DFT results

r²SCAN+rVV10 with the gap of HSE06, with independent particles run on tetragonal GaAlSb2 (P-4m2, no. 115) finished: imaginary part of the film's refractive index at 193 nm = 2.58, n_film(193 nm) = 0.96
r²SCAN with the gap of HSE06, with independent particles run on delta-gadolinium pyrosilicate (Pnma, no. 62) finished: imaginary part of the film's refractive index at 193 nm = 0.00, n_film(193 nm) = 1.94
r²SCAN, with independent particles run on BaCrF7 (P21/c) finished: imaginary part of the film's refractive index at 193 nm = 0.52, n_film(193 nm) = 1.71
r²SCAN+U with the gap of HSE06, with independent particles run on O3-type sodium chromite finished: imaginary part of the film's refractive index at 193 nm = 0.24, n_film(193 nm) = 2.55
r²SCAN with the gap of HSE06, with independent particles run on orthorhombic gadolinium manganite (Pnma, no. 62) finished: imaginary part of the film's refractive index at 193 nm = 0.95, n_film(193 nm) = 2.47
r²SCAN+rVV10, with independent particles run on tetragonal TaIr5 (P4/mmm, no. 123) finished: imaginary part of the film's refractive index at 193 nm = 2.46, n_film(193 nm) = 1.16, thickness needed to block 193 nm light to OD 3 = 45 nm
r²SCAN+rVV10, with independent particles run on monoclinic Ba4Sn2Bi5 (P2/m, no. 10) finished: imaginary part of the film's refractive index at 193 nm = 1.76, n_film(193 nm) = 1.05
r²SCAN, with independent particles run on Mn2Rh (Cmcm) finished: imaginary part of the film's refractive index at 193 nm = 1.98, n_film(193 nm) = 0.98, thickness needed to block 193 nm light to OD 3 = 57 nm